According to r²SCAN, the Σ43 (335)[1-10] symmetric tilt grain boundary in bcc Ta (remark: this method missed its lab check; a lower structure may exist; may depend on the cell's size) has an excess energy of the grain boundary per unit area of 0.949 J/m2 and an area-normalized excess volume of 0.07 Å.